Computed values

Task: estimate the LDA result for the (110) Ga2LaSc surface (Fm-3m) (film thickness 5.0 Å) (remark: doubtful: it includes the strain energy of another functional's geometry).
Answer: γ_surf 1.10 J/m2

Task: estimate the HSE06 result for Hf4NbZn5 (P4/mmm) (remark: doubtful).
Answer: D(E) averaged from about 0.2 eV below to about 0.2 eV above E_F 0.285 states/eV per atom

Q: What does PBEsol give for Ge5Si (P21)?
A: The B_0 is 63 GPa.

Task: estimate the r²SCAN+SOC result for a substitutional tungsten impurity at the copper site in Cu3Sn (P63/mmc) (1 out of 18).
Answer: D(E) averaged from about 0.4 eV below to about 0.4 eV above E_F 0.337 states/eV per atom

Task: estimate the HISS result for a substitutional aluminum impurity at the silicon site (5-fold site) in Mg5Si3 (Fmmm) (1 out of 12).
Answer: D(E) averaged from about 0.4 eV below to about 0.4 eV above E_F 0.240 states/eV per atom

Q: What does PBEsol give for the (110) Co3Ni2Pd surface (P4/mmm) (film thickness 7.1 Å)?
A: The calculated energy gap is 0.00 eV.

Task: estimate the HISS result for the (11-20) InSbSn surface (P63mc) (film thickness 8.5 Å).
Answer: electron work function 4.22 eV

Q: What does r²SCAN+D3(BJ)-ATM give for a neutral tellurium antisite on the selenium site (site 4 of 7) in MoSe7TeW3 (Pm) (24-atom simulation cell, with respect to the elemental phases)?
A: The defect formation energy is 0.89 eV.

Q: What does r2SCAN give for the (100) Co2LaP2 surface (P4/nmm) (film thickness 8.0 Å) (remark: doubtful)?
A: The D(E) averaged from about 0.2 eV below to about 0.2 eV above E_F is 0.501 states/eV per atom, the maximum atom-resolved spin moment is 0.000 μ_B and the spin polarization P close to the Fermi level is -12.71 %.

As measured, HfO2 (phase not stated) has a band gap of 6.0 eV.
Task: estimate the r²SCAN-L result for hafnium(IV) oxide (Pmn21).
Answer: calculated energy gap 4.02 eV

Task: estimate the r²SCAN-L result for the (100) surface of ZrTiCu (I4mm) (9.2 Å film).
Answer: D(E) averaged from about 0.2 eV below to about 0.2 eV above E_F 1.205 states/eV per atom

Q: What does PBEsol give for Ag3CoTi4 (P4/mmm) (remark: doubtful: it relaxed to a cell whose proportions differ from the given one's by over 8%)?
A: The D(E) averaged from about 0.4 eV below to about 0.4 eV above E_F is 1.223 states/eV per atom, the spin polarization P close to the Fermi level is 2.09 % and the maximum atom-resolved spin moment is 0.247 μ_B.

Task: estimate the DD-RSH-CAM result for Fe2O14P4Pb (P-1) (remark: not the ground state).
Answer: calculated largest gap near E_F 6.236 eV, calculated E_gap (HOMO-LUMO) 6.236 eV and maximum atom-resolved spin moment 4.449 μ_B

Q: What does PBEsol give for Ag6AlMg (P4/mmm)?
A: The D(E) averaged from about 0.4 eV below to about 0.4 eV above E_F is 0.283 states/eV per atom.

Task: estimate the r2SCAN result for Pd substituting for Ge in A15 V3Ge (Pm-3n) (1 in 8).
Answer: D(E) averaged from about 0.4 eV below to about 0.4 eV above E_F 1.085 states/eV per atom

Task: estimate the r2SCAN result for a substitutional arsenic impurity at the silicon site in Co2MnSi (P4/mmm) (1 out of 8).
Answer: substitution energy 1.17 eV